DFT results

compound & symmetry & case & observed & method & vacuum work function [eV] \\
\hline
ZrRuSi$_{2}$ & #63 & (132)-oriented surface & - & r2SCAN & 4.30 \\
ordered ScCd$_{0.5}$Zn$_{0.5}$ & #225 & (331)-oriented surface & - & r2SCAN & 3.63 \\
AgTiS$_{2}$ & #194 & (10-10)-oriented surface & - & r2SCAN & 4.79 \\
LiCoB4 & Pbam & (041) surface & - & r2SCAN & 4.78 \\
AlB2-type ZrB2 & P6/mmm & (10-11) surface & ZrB2 (P6/mmm): work function = 3.74 eV (298 K) & r2SCAN & 4.09 \\
Ta$_{3}$Re$_{2}$B$_{2}$ & #65 & (131)-oriented surface & - & r2SCAN & 4.30 \\
ScTiOs2 & Fm-3m & (210) surface & - & PBEsol & 4.09 \\
Ni$_{2}$Be$_{3}$Si & #156 & (11-20)-oriented surface, ISPIN = 1 & - & r2SCAN & 5.00 \\
Na$_{2}$AgAl$_{4}$Ge$_{2}$ & #139 & (001)-oriented surface & - & r2SCAN & 2.32 \\
Sc9Mg3O2 & P-3m1 & (02-21) surface & - & r2SCAN & 3.92 \\
SrIn$_{2}$As$_{2}$ & #194 & (10-10)-oriented surface & - & r2SCAN & 3.35 \\
MgZr$_{2}$N$_{3}$ & #71 & (130)-oriented surface & - & r2SCAN & 2.12 \\
PtBe4Al & P-6m2 & (11-20) surface & - & r2SCAN & 4.37 \\
PbIn$_{8}$O$_{8}$ & #225 & (111)-oriented surface & - & r2SCAN & 4.04 \\
Sc$_{2}$WC$_{2}$N & #194 & (10-12)-oriented surface & - & r2SCAN & 3.65 \\
Zr$_{2}$N & #136 & (201)-oriented surface & - & PBEsol & 3.05 \\
HgZn$_{10}$Tl & #141 & (110)-oriented surface & - & r2SCAN & 4.07 \\
Al2C & R-3m & (01-12) surface & - & r²SCAN+D4 & 3.59 \\
CsCl-type NiIn & - & (210)-oriented surface, ISPIN = 1 & - & r2SCAN & 4.21 \\
BaSc$_{3}$Te$_{6}$ & #12 & (131)-oriented surface & - & r2SCAN & 5.39 \\
MgAuGa & #189 & (30-32)-oriented surface & - & r²SCAN+rVV10 & 4.01 \\
Cu$_{7}$Be$_{6}$ & #139 & (001)-oriented surface & - & r2SCAN & 4.52 \\
Sm$_{11}$Rh$_{4}$Hg$_{9}$ & #65 & (230)-oriented surface & - & r2SCAN & 3.35 \\
hexagonal niobium disilicide & - & (11-22)-oriented surface & NbSi2 (P6222): work function = 4.18 eV (298 K) & PBEsol & 4.51 \\
La$_{6}$TiRu$_{2}$N$_{9}$ & #71 & (001)-oriented surface & - & r2SCAN & 2.39 \\
Mn$_{3}$Al$_{5}$ & #139 & (116)-oriented surface & - & r2SCAN & 4.44 \\
Pt4HgZn3 & P4/mmm & (001) surface & - & r2SCAN & 4.36 \\
Ta$_{3}$N & #167 & (01-12)-oriented surface & - & r2SCAN & 4.10 \\
anti-ThCr2Si2-type La$_{2}$BiO$_{2}$ & - & (101)-oriented surface & - & r²SCAN+rVV10 & 3.65 \\
Ca$_{2}$Mg$_{2}$Cu$_{3}$Zn$_{12}$ & #166 & (01-12)-oriented surface & - & r2SCAN & 3.69 \\
Ti$_{3}$SnO & #63 & (130)-oriented surface & - & r2SCAN & 3.93 \\
Ti$_{4}$TaB$_{4}$N$_{3}$ & #164 & (01-14)-oriented surface & - & PBEsol & 3.75 \\